{"formula": "YZrTe", "sg": "I4/mmm", "case": "(001) surface", "xc": "r²SCAN+rVV10", "γ_surf [J m⁻²]": 1.23}
{"formula": "hexagonal osmium", "sg": "P6_3/mmc", "case": "(10-11) surface plane", "xc": "r²SCAN", "WF [eV]": 5.29, "measured": "Os (P63/mmc): work function 5.93 eV (thermionic)"}
{"formula": "tetragonal AgCuAl2Te4", "sg": "P-4m2", "xc": "DD-RSH-CAM", "calculated E_g (DD-RSH-CAM) [eV]": 2.01}
{"formula": "NC–Si–NH–Si–CH3 dimers at −1% strain", "xc": "VASP (PBE, half hole)", "right-atom Si 2p BE shift [eV]": 0.68}
{"formula": "orthorhombic Mg2RhPd", "sg": "Pmma", "xc": "r²SCAN", "cell volume per atom [A^3/atom]": 15.1}
{"formula": "ThCl", "sg": "R-3m", "xc": "optB86b-vdW", "magnetic moment per atom [μB/atom]": 0.00}
{"formula": "Sn2SiO4", "sg": "C2/c", "xc": "r²SCAN+rVV10", "calculated E_g (direct) [eV]": 2.68}
{"formula": "hexagonal GdPdP", "sg": "P6_3/mmc", "xc": "r²SCAN", "largest local moment [Bohr magnetons]": 7.06, "saturation magnetic polarisation J_s [T]": 1.43, "modulus of the electron spin polarization P(E_F) [%]": 68, "magnetic energy difference ΔE = E_other − E_FM (lowest-energy other order) [meV per magnetic atom]": 8}
{"formula": "orthorhombic bismuth trichloride", "sg": "Cmc2_1", "xc": "HSE06+D3", "magnetic moment per atom [μB/atom]": 0.00}
{"formula": "AlSi38BC38N2", "sg": "Pm", "xc": "r²SCAN", "decomposition energy (negative if stable) [meV atom⁻¹]": 34}
{"formula": "copper-doped ZnTe with a dopant concentration of 10^17.5 cm⁻³, grown at 320 °C and anion share 1", "xc": "VASP (PBEsol)", "remark": "an upper limit", "log10 of the compensating charge density in cm⁻³": 12}
{"formula": "tetragonal NpSbTe", "sg": "P4/nmm", "xc": "r²SCAN", "cell volume per atom [A^3/atom]": 29.5}
{"formula": "hexagonal NdNiSb", "sg": "P6_3mc", "xc": "r²SCAN", "formation energy [eV atom⁻¹]": -0.92}
{"formula": "hexagonal CeNiGa", "sg": "P-62m", "xc": "PBEsol", "magnetic moment per atom [μB/atom]": 0.00}
{"formula": "YIr3", "sg": "R-3m", "xc": "r²SCAN", "magnetic moment per atom [μB/atom]": 0.00}
{"formula": "orthorhombic BaRhGe", "sg": "Pnma", "case": "(101) surface plane", "xc": "r²SCAN", "γ_surf [J m⁻²]": 0.65}